When a Zn atom (bonded to 5 O; 3.98 Å from the defect) at an O vacancy holding one H (charge +1; as H on metal; the missing O was bonded to 1 Ga and 3 Zn; nearest metals Zn at 1.9 Å, Zn at 1.9 Å, Ga at 2.0 Å, Zn at 2.4 Å and Zn at 3.7 Å) in amorphous ternary oxide containing gallium and zinc in a mole ratio of 1 to 1 is calculated with r²SCAN (remark: such values missed their lab check; a learned potential made the glass; the sign means little, as η is near 1), the quadrupole coupling C_Q of ⁶⁷Zn is -23.2 MHz and the field-gradient asymmetry η is 0.96.
We ran LAK on r2SCAN geometries on a Zn atom (bonded to 5 O; to 4 O without the defect; 3.88 Å from the defect) at an O vacancy (charge 0; the missing O was bonded to 1 In, 1 Ga and 1 Zn; nearest metals Zn at 1.5 Å, In at 1.6 Å, Ga at 2.6 Å, Ga at 3.3 Å and In at 3.7 Å) in amorphous InGaZnO4 cooled from the melt at 3 K/ps (remark: such values missed their lab check; a learned potential made the glass) and found that its quadrupole coupling C_Q of ⁶⁷Zn is 9.6 MHz.